Simulation summary

BaGeS2 (Pmc21); r2SCAN+rVV10; mean Bader basin volume (Ba) 25.1 Å³; mean Bader basin volume (Ge) 20.7 Å³; mean Bader basin volume (S) 29.1 Å³
BaC2O4·H2O (C2/m); r2SCAN; mean Bader basin volume (Ba) 23.5 Å³; mean Bader basin volume (H) 2.2 Å³; mean Bader basin volume (C) 4.7 Å³; mean Bader basin volume (O) 16.0 Å³
hexagonal NSb3Sc5 (P6_3/mcm); r2SCAN; mean Bader basin volume (Sc) 11.9 Å³; mean Bader basin volume (Sb) 35.2 Å³; mean Bader basin volume (N) 14.7 Å³
Ba3Au4Ga4 (Immm); r2SCAN; mean Bader basin volume (Ba) 27.0 Å³; mean Bader basin volume (Au) 30.2 Å³; mean Bader basin volume (Ga) 20.6 Å³